Calculated properties

single Pd adatom at a close-packed step of fcc Co(100)
functional: RPBE
adatom energy at the step bottom relative to the terrace: -0.308 eV

amorphous 2:3:1 indium-gallium-zinc oxide, O atom (neighbours Ga at 1.86 Å (which has 4 O), Ga at 1.95 Å (5 O), In at 2.13 Å (4 O); 3.25 Å from the defect) at an O vacancy holding one H (charge 0; as H on metal; the missing O was bonded to 2 In and 2 Ga; nearest metals Ga at 2.0 Å, Ga at 2.0 Å, In at 2.5 Å, In at 2.5 Å and In at 3.5 Å)
functional: LAK on r2SCAN geometries
remark: not checked against measurements; a learned potential made the glass; this form is never the stable one in HSE06
isotropic ¹⁷O hyperfine constant a_iso: -55.5 MHz
¹⁷O HFC tensor principal value of least magnitude: -46.2 MHz
principal ¹⁷O hyperfine coupling constant of intermediate magnitude: -46.5 MHz
¹⁷O hyperfine principal value (largest in magnitude): -73.9 MHz

cubic InAl3P4 [P-43m, cubic], Ir substitutional on Al, an ordered alloy, with the pure elements as reservoirs
functional: HSE06
remark: a hybrid suits this metal reservoir poorly; not checked against measurements
formation energy E_f of the defect with charge -2 for a Fermi level at the top of the valence band: 6.29 eV

alpha-Al2O3, Ni substitutional on Al, charge -1, spin 1, about C3 symmetry, nucleus: Ni with 6 O at 1.98 to 2.07 Å, part of the defect and with the most spin
functional: r2SCAN on HSE06 geometries
remark: not checked against measurements
⁶¹Ni quadrupole coupling constant: 0.81 MHz

clean anatase (101) face of TiO2, reaction Si2Cl6 → SiCl3* + SiCl3* (dissociative adsorption; SiCl3 = trichlorosilyl), 1.16 nm² cell
functional: transition-state theory on HSE06-D3(BJ)//r2SCAN+rVV10
remark: r2SCAN+rVV10 missed its lab check on barriers
log10(k_f/s⁻¹) at 400 °C starting from the adsorbed pre-reaction complex: 3.5

a-In-Zn-O (cation ratio In:Zn = 1:5), Zn atom (bonded to 4 O; 3.53 Å from the defect) at interstitial H (charge -1; as H on metal; nearest metals In at 1.8 Å, Zn at 2.7 Å, In at 2.8 Å, Zn at 2.9 Å and Zn at 2.9 Å)
functional: LAK on r2SCAN geometries
remark: such values missed their lab check; a learned potential made the glass; usually not the lowest form at this charge; includes a lasting rearrangement of the glass
zinc-67 quadrupolar coupling C_Q: 10.9 MHz

a-In-Zn-O (cation ratio In:Zn = 1:3), Zn atom (bonded to 4 O; 3.81 Å from the defect) at an O vacancy (charge +2; the missing O was bonded to 1 In and 3 Zn; nearest metals Zn at 2.4 Å, In at 2.4 Å, Zn at 2.5 Å, Zn at 2.7 Å and Zn at 2.9 Å)
functional: LAK on r2SCAN geometries
remark: such values missed their lab check; a learned potential made the glass; the sign means little, as η is near 1
zinc-67 quadrupolar coupling C_Q: -15.5 MHz

a-Ga-Zn-O (cation ratio Ga:Zn = 5:1), O atom (bonded to 3 Ga; 2.39 Å from the defect) at an O vacancy holding two H (charge 0; as two H on metals; the missing O was bonded to 3 Ga; nearest metals Ga at 1.7 Å, Ga at 1.9 Å, Ga at 2.1 Å, Zn at 2.9 Å and Ga at 3.0 Å)
functional: r²SCAN
remark: not checked against measurements; a learned potential made the glass; with the core hole its sign may differ
O 1s XPS binding energy shift (initial-state approximation) referenced to the mean of all O sites in the defect-free film: -0.32 eV
change in the atom's initial-state O 1s binding energy on introducing the defect: 0.17 eV

HfO2 [Pca21], Zr on Hf's site next to interstitial O, charge +1, spin 1/2, about C1 symmetry, nucleus: Hf with 7 O at 2.03 to 2.25 Å, 4.56 Å from the atom with the most spin
functional: HSE06
remark: this charge is never the stable one; the electron may be partly the host's own; the isotropic part lacks core polarization
isotropic hyperfine coupling constant of ¹⁷⁷Hf: 4.98 MHz
dipolar ¹⁷⁷Hf hyperfine coupling constant T (A∥ = a_iso + 2T): 0.85 MHz

the reaction 2 WOCl4(g) + B2H6(g) → W(s) + WO2Cl2(g) + 2 BCl3(g) + 3 H2(g)
functional: optB88-vdW//rev-vdW-DF2
remark: this method missed its lab check, putting depositions too far uphill
electronic energy of reaction: -0.64 eV
Gibbs free energy change at 200 °C for gaseous reactants and products each at 1 bar: -2.79 eV
Gibbs free energy change at 300 °C for gaseous reactants and products each at 1 bar: -3.15 eV
Gibbs free energy change at 400 °C for gaseous reactants and products each at 1 bar: -3.52 eV

amorphous Si3N4 with one added Au atom, charge +2, mean over cells' lowest sites
functional: r²SCAN
remark: a learned potential made the glass; charge or spin leaves the guest in some cells; the guest binds to a flaw of the glass in some cells
atoms-in-molecules (AIM) charge on Au: 0.48 e
total spin moment of the cell: 1 μB

P21/c-phase HfO2 with 3.12% of the cation sites taken by Y and 1.56% of the anion sites taken by H, stress-free, one quasi-random Hf31YO63H cell
functional: r2SCAN+rVV10
effective coordination number of hydrogen: 2.9
mean H bond length: 2.115 angstrom

the reaction CH3OH* → CH2OH* + H* on Rh(111) precovered with 11.9 F per nm², 1.01 nm² cell
functional: harmonic transition-state theory on rev-vdW-DF2
remark: this method missed its lab check on clean surfaces' barriers; the barrier may be too high, as the path starts above the reactants' lowest state; any barrier to entering the layer is left out; only an estimate, as no saddle converged
log10 of the reactive sticking coefficient at 300 °C, neglecting site blocking by the layer: -5.2

an antiparallel bilayer of MgCl2 on HfS2 in AbC AcB stacking, sites lettered from the bottom, anions in capitals, strained to a common lattice
functional: rev-vdW-DF2
remark: not checked against measurements
vertical separation between the closest atomic planes of neighboring layers: 3.062 angstrom
dipole potential step (upper vacuum relative to lower vacuum): 92.0 mV
interlayer shear mode of rigid layers: 18.4 1/cm
rigid-layer LBM frequency: 38.7 1/cm

Mg/Mg(0001), single adatom at an A-type step
functional: transition-state theory on PBEsol with r2SCAN+rVV10's prefactor
remark: the same calculation in r2SCAN+rVV10 missed its lab check on barriers; only a scale, as the barrier is under 3 kT
single-path rate of terrace migration by hopping at 25 °C: 3e+11 s⁻¹
single-path rate of terrace migration by hopping at 100 °C: 3.9e+11 s⁻¹
single-path rate of terrace migration by hopping at 250 °C: 5.3e+11 s⁻¹
single-path rate of terrace migration by hopping at 400 °C: 6.3e+11 s⁻¹

otherwise H-passivated (110) surface of Si, band of the Si-H stretch of SiH bonded to Ge and two Si (one mode per cell) beside the reacting site before the step B2H6(g) → BH3* + BH3(g) (at two bonded surface atoms (bare Ge and bare Ge)), 1.3 nm² cell
functional: r2SCAN+rVV10
avg. bond length (stretching bonds): 1.497 angstrom
interatomic force constant along the bond axis, from the Cartesian Hessian: 15.6 eV/Å²